Q: What does LAK on r2SCAN geometries give for an O atom (bonded to 4 In; 3.85 Å from the defect) at an O vacancy holding one H (charge -1; as H on metal; the missing O was bonded to 2 In and 2 Zn; nearest metals Zn at 1.8 Å, In at 1.9 Å, In at 1.9 Å, Zn at 2.5 Å and Zn at 3.1 Å) in amorphous In-Ga-Zn oxide (In:Ga:Zn = 5:1:6) (remark: such values missed their lab check; a learned potential made the glass; the structure isn't a minimum in HSE06; metals trap two of the electrons, and in HSE06 such forms are almost never as stable as charge +1)?
A: The quadrupole coupling C_Q of ¹⁷O is -1.66 MHz.

Q: What does DFT-r2SCAN give for an O atom (bonded to 2 In and 2 Zn; to 2 In and 1 Zn without the defect; 2.64 Å from the defect) at an O vacancy holding two H (charge 0; as two H on metals; the missing O was bonded to 4 In; nearest metals In at 2.2 Å, In at 2.3 Å, In at 2.4 Å, In at 2.8 Å and Zn at 3.0 Å) in amorphous InGaZnO_x (In/Ga/Zn molar ratio 2/1/3) (remark: such values missed their lab check; a learned potential made the glass)?
A: The quadrupole coupling C_Q of ¹⁷O is -1.73 MHz and the field-gradient asymmetry η is 0.55.

Task: estimate the HSE06 on r2SCAN geometries result for an O atom (bonded to 2 In, 1 Ga and 1 Zn; 3.33 Å from the defect) at an O vacancy with one H 2.2 Å away (charge -1; as H on metal; the missing O was bonded to 1 In and 2 Ga; the metals nearest to the vacant site are Ga at 1.0 Å, Ga at 1.8 Å, In at 2.7 Å, In at 3.0 Å and Zn at 3.4 Å) in amorphous InGaZnO_x (In/Ga/Zn molar ratio 2/1/1) (remark: such values missed their lab check; a learned potential made the glass; metals trap two of the electrons, and in HSE06 such forms are almost never as stable as charge +1).
Answer: quadrupole coupling C_Q of ¹⁷O -1.87 MHz

Task: estimate the LAK on r2SCAN geometries result for an O atom (bonded to 2 Ga and 1 Zn at 1.81 to 1.95 Å) (the lower in coupling of 2 such) in amorphous Ga-Zn oxide (Ga:Zn = 1:1) (defect-free, quenched sample 4) (remark: such values missed their lab check; a learned potential made the glass; the sign means little, as η is near 1).
Answer: quadrupole coupling C_Q of ¹⁷O -4.23 MHz

Q: What does HSE06 on r2SCAN geometries give for an O atom (bonded to 3 Ga; 2.65 Å from the defect) at interstitial H (charge -1; as H on metal; nearest metals Ga at 1.6 Å, Ga at 2.1 Å, In at 2.9 Å, Ga at 3.0 Å and Ga at 3.0 Å) in amorphous In-Ga-O with In:Ga = 1:5 (remark: such values missed their lab check; a learned potential made the glass; usually not the lowest form at this charge)?
A: The quadrupole coupling C_Q of ¹⁷O is 5.19 MHz.

Q: What does HSE06 on r2SCAN geometries give for an O atom (bonded to 1 In and 3 Zn; 2.82 Å from the defect) at interstitial H (charge +1; as a hydroxyl; nearest metals Zn at 2.4 Å, Zn at 2.4 Å, Zn at 2.6 Å, Ga at 2.8 Å and Zn at 2.8 Å) in amorphous InGaZnO_x (In/Ga/Zn molar ratio 1/3/6) (remark: such values missed their lab check; a learned potential made the glass; includes a lasting rearrangement of the glass)?
A: The quadrupole coupling C_Q of ¹⁷O is -2.46 MHz.

Task: estimate the DFT-r2SCAN result for an O atom (bonded to 3 In and 1 Zn; 2.83 Å from the defect) at an O vacancy (charge +2; the missing O was bonded to 2 In, 1 Ga and 1 Zn; nearest metals Zn at 2.3 Å, Ga at 2.3 Å, In at 2.4 Å, In at 2.4 Å and Zn at 3.7 Å) in amorphous InGaZnO4 generated with a cooling rate of 3 K/ps (remark: such values missed their lab check; a learned potential made the glass).
Answer: quadrupole coupling C_Q of ¹⁷O -1.87 MHz and field-gradient asymmetry η 0.85

Task: estimate the HSE06 on r2SCAN geometries result for an O atom (bonded to 2 Ga and 2 Zn; 3.78 Å from the defect) at an O vacancy (charge 0; the missing O was bonded to 2 Ga and 1 Zn; nearest metals Ga at 1.4 Å, Zn at 1.7 Å, Ga at 1.8 Å, Zn at 3.3 Å and Ga at 3.5 Å) in amorphous Ga-Zn oxide (Ga:Zn = 2:1) (remark: such values missed their lab check; a learned potential made the glass).
Answer: quadrupole coupling C_Q of ¹⁷O -2.80 MHz

Task: estimate the DFT-r2SCAN result for an O atom (bonded to 3 Ga; 3.55 Å from the defect) at interstitial H (charge -1; as H on metal; nearest metals Ga at 1.6 Å, Ga at 2.3 Å, Ga at 2.6 Å, Ga at 3.0 Å and Ga at 3.2 Å) in amorphous Ga-Zn-O with Ga:Zn = 5:1 (remark: such values missed their lab check; a learned potential made the glass; usually not the lowest form at this charge).
Answer: quadrupole coupling C_Q of ¹⁷O 4.86 MHz and field-gradient asymmetry η 0.26

Task: estimate the r2SCAN with semicore states result for an O atom (bonded to 1 Ga and 3 Zn at 1.82 to 2.11 Å) in amorphous Ga-Zn-O with Ga:Zn = 1:2 (defect-free, melt-quenched sample 3) (remark: such values missed their lab check; a learned potential made the glass).
Answer: quadrupole coupling C_Q of ¹⁷O -2.13 MHz

Q: What does HSE06 on r2SCAN geometries give for an O atom (bonded to 4 In; 3.82 Å from the defect) at interstitial H (charge -1; as a hydroxyl; nearest metals In at 2.6 Å, In at 2.6 Å, In at 3.0 Å, In at 3.0 Å and Ga at 3.2 Å) in amorphous In-Ga-O with In:Ga = 3:1 (remark: such values missed their lab check; a learned potential made the glass; it may ionize in a larger cell; metals trap two of the electrons, and in HSE06 such forms are almost never as stable as charge +1; includes a lasting rearrangement of the glass)?
A: The quadrupole coupling C_Q of ¹⁷O is -1.27 MHz.

Task: estimate the r2SCAN with semicore states result for an O atom (bonded to 3 In at 2.00 to 2.04 Å) in amorphous In-Ga-O with In:Ga = 2:1 (defect-free, melt-quenched sample 8) (remark: such values missed their lab check; a learned potential made the glass).
Answer: quadrupole coupling C_Q of ¹⁷O 5.10 MHz

Task: estimate the LAK on r2SCAN geometries result for an O atom (bonded to 4 Zn; 2.61 Å from the defect) at an O vacancy with one H 2.3 Å away (charge -1; as H on metal; the missing O was bonded to 1 In and 4 Zn; the metals nearest to the vacant site are Zn at 1.5 Å, Zn at 1.7 Å, Zn at 2.0 Å, Zn at 2.4 Å and In at 2.4 Å) in amorphous In-Zn-O with In:Zn = 1:5 (remark: such values missed their lab check; a learned potential made the glass; it may ionize in a larger cell; metals trap two of the electrons, and in HSE06 such forms are almost never as stable as charge +1).
Answer: quadrupole coupling C_Q of ¹⁷O -2.74 MHz

Task: estimate the HSE06 on r2SCAN geometries result for an O atom (bonded to 1 In and 2 Ga; 2.91 Å from the defect) at an O vacancy (charge +2; the missing O was bonded to 3 Ga; nearest metals Ga at 1.9 Å, Ga at 2.2 Å, Ga at 2.6 Å, In at 2.8 Å and Ga at 3.1 Å) in amorphous In-Ga-O with In:Ga = 1:2 (remark: such values missed their lab check; a learned potential made the glass; includes a lasting rearrangement of the glass; the sign means little, as η is near 1).
Answer: quadrupole coupling C_Q of ¹⁷O -4.13 MHz

Q: What does LAK on r2SCAN geometries give for an O atom (bonded to 3 In and 1 Zn at 1.97 to 2.32 Å) in amorphous In-Zn-O with In:Zn = 1:1 (defect-free, melt-quenched sample 6) (remark: such values missed their lab check; a learned potential made the glass)?
A: The quadrupole coupling C_Q of ¹⁷O is 2.35 MHz.

Task: estimate the LAK on r2SCAN geometries result for an O atom (bonded to 1 In, 1 Ga and 2 Zn; 2.90 Å from the defect) at an O vacancy holding one H (charge -1; as H on metal; the missing O was bonded to 1 In and 2 Zn; nearest metals Zn at 1.8 Å, In at 1.9 Å, Zn at 1.9 Å, In at 3.1 Å and Ga at 3.5 Å) in amorphous InGaZnO_x (In/Ga/Zn molar ratio 3/1/2) (remark: such values missed their lab check; a learned potential made the glass; it may ionize in a larger cell; metals trap two of the electrons, and in HSE06 such forms are almost never as stable as charge +1; the sign means little, as η is near 1).
Answer: quadrupole coupling C_Q of ¹⁷O -2.33 MHz

Q: What does r2SCAN with semicore states give for an O atom (bonded to 3 In at 2.13 to 2.17 Å) in amorphous In-Zn-O with In:Zn = 2:1 (defect-free, melt-quenched sample 5) (remark: such values missed their lab check; a learned potential made the glass)?
A: The quadrupole coupling C_Q of ¹⁷O is 4.51 MHz.

Q: What does LAK on r2SCAN geometries give for an O atom (bonded to 3 Ga; 3.39 Å from the defect) at an O vacancy (charge 0; the missing O was bonded to 1 In, 1 Ga and 1 Zn; nearest metals In at 1.8 Å, Ga at 2.0 Å, Zn at 2.2 Å, In at 3.3 Å and In at 3.5 Å) in amorphous InGaZnO_x (In/Ga/Zn molar ratio 2/3/1) (remark: such values missed their lab check; a learned potential made the glass; includes a lasting rearrangement of the glass)?
A: The quadrupole coupling C_Q of ¹⁷O is 5.75 MHz.

Q: What does LAK on r2SCAN geometries give for an O atom (bonded to 2 In and 1 Zn; 3.21 Å from the defect) at an O vacancy holding one H (charge +1; as H on metal; the missing O was bonded to 4 In; nearest metals In at 2.0 Å, In at 2.3 Å, In at 2.5 Å, In at 2.9 Å and Zn at 3.4 Å) in amorphous In-Zn-O with In:Zn = 5:1 (remark: such values missed their lab check; a learned potential made the glass)?
A: The quadrupole coupling C_Q of ¹⁷O is 2.34 MHz.

Task: estimate the LAK on r2SCAN geometries result for an O atom (bonded to 1 In and 2 Ga at 1.89 to 2.10 Å) in amorphous InGaZnO_x (In/Ga/Zn molar ratio 1/3/2) (defect-free, melt-quenched sample 8) (remark: such values missed their lab check; a learned potential made the glass).
Answer: quadrupole coupling C_Q of ¹⁷O 2.72 MHz

Task: estimate the HSE06 on r2SCAN geometries result for an O atom (bonded to 4 Ga; 2.84 Å from the defect) at interstitial H (charge +1; as a hydroxyl; nearest metals Ga at 2.5 Å, Ga at 2.5 Å, Ga at 2.7 Å, Ga at 2.9 Å and Ga at 3.1 Å) in amorphous Ga2O3 (remark: such values missed their lab check; a learned potential made the glass).
Answer: quadrupole coupling C_Q of ¹⁷O -1.22 MHz

Q: What does LAK on r2SCAN geometries give for an O atom (bonded to 4 In at 2.10 to 2.28 Å) in glassy In2O3 (defect-free, melt-quenched sample 6) (remark: such values missed their lab check; a learned potential made the glass)?
A: The quadrupole coupling C_Q of ¹⁷O is -2.33 MHz.

Task: estimate the DFT-r2SCAN result for an O atom (bonded to 1 In, 2 Ga and 1 Zn; 3.56 Å from the defect) at interstitial H (charge +1; as a hydroxyl; nearest metals Ga at 2.4 Å, Ga at 2.5 Å, In at 2.6 Å, Ga at 2.7 Å and In at 3.0 Å) in amorphous In-Ga-Zn oxide (In:Ga:Zn = 1:2:1) (remark: such values missed their lab check; a learned potential made the glass).
Answer: quadrupole coupling C_Q of ¹⁷O 1.69 MHz and field-gradient asymmetry η 0.48

Task: estimate the r2SCAN with semicore states result for an O atom (bonded to 2 Ga and 1 Zn at 1.82 to 2.01 Å) in amorphous InGaZnO_x (In/Ga/Zn molar ratio 2/1/2) (defect-free, melt-quenched sample 5) (remark: such values missed their lab check; a learned potential made the glass).
Answer: quadrupole coupling C_Q of ¹⁷O 5.57 MHz

Q: What does r2SCAN with semicore states give for an O atom (bonded to 2 In and 2 Zn at 2.03 to 2.28 Å) in amorphous In-Zn-O with In:Zn = 1:3 (defect-free, melt-quenched sample 6) (remark: such values missed their lab check; a learned potential made the glass)?
A: The quadrupole coupling C_Q of ¹⁷O is 2.34 MHz.

Q: What does r2SCAN with semicore states give for an O atom (bonded to 3 In and 1 Zn at 2.02 to 2.25 Å) in amorphous InGaZnO_x (In/Ga/Zn molar ratio 4/1/1) (defect-free, melt-quenched sample 5) (remark: such values missed their lab check; a learned potential made the glass)?
A: The quadrupole coupling C_Q of ¹⁷O is -1.61 MHz.

Task: estimate the LAK on r2SCAN geometries result for an O atom (bonded to 2 In and 1 Ga at 1.89 to 2.13 Å) in amorphous In-Ga oxide (In:Ga = 1:1) (defect-free, quenched sample 8) (remark: such values missed their lab check; a learned potential made the glass).
Answer: quadrupole coupling C_Q of ¹⁷O 3.04 MHz

Task: estimate the LAK on r2SCAN geometries result for an O atom (of a hydroxyl; neighbours Ga at 1.88 Å (which has 4 O), Zn at 2.15 Å (5 O), In at 2.32 Å (6 O); H at 1.023 Å; 1.02 Å from the defect) at interstitial H (charge +1; as a hydroxyl; nearest metals In at 2.5 Å, Ga at 2.6 Å, Zn at 2.6 Å, In at 2.6 Å and In at 2.7 Å) in amorphous InGaZnO_x (In/Ga/Zn molar ratio 3/1/1) (remark: such values missed their lab check; a learned potential made the glass).
Answer: quadrupole coupling C_Q of ¹⁷O -3.88 MHz and field-gradient asymmetry η 0.77

Q: What does LAK on r2SCAN geometries give for an O atom (bonded to 2 In and 1 Ga; 3.21 Å from the defect) at an O vacancy with one H 2.3 Å away (charge -1; as H on metal; the missing O was bonded to 3 In; the metals nearest to the vacant site are In at 1.5 Å, In at 1.9 Å, In at 2.3 Å, In at 3.1 Å and In at 3.5 Å) in amorphous In-Ga-Zn oxide (In:Ga:Zn = 10:1:1) (remark: such values missed their lab check; a learned potential made the glass; it may ionize in a larger cell; metals trap two of the electrons, and in HSE06 such forms are almost never as stable as charge +1)?
A: The quadrupole coupling C_Q of ¹⁷O is 4.11 MHz.

Q: What does HSE06 on r2SCAN geometries give for an O atom (neighbours Zn at 1.92 Å (which has 4 O), Zn at 1.95 Å (4 O), Zn at 2.05 Å (3 O), Zn at 2.05 Å (4 O); 3.59 Å from the defect) at an O vacancy holding one H (charge -1; as H on metal; the missing O was bonded to 4 Zn; nearest metals Zn at 1.9 Å, Zn at 2.0 Å, Zn at 2.1 Å, Zn at 2.2 Å and Zn at 3.4 Å) in amorphous Ga-Zn-O with Ga:Zn = 1:5 (remark: such values missed their lab check; a learned potential made the glass; it may ionize in a larger cell; metals trap two of the electrons, and in HSE06 such forms are almost never as stable as charge +1)?
A: The quadrupole coupling C_Q of ¹⁷O is -2.78 MHz and the field-gradient asymmetry η is 0.61.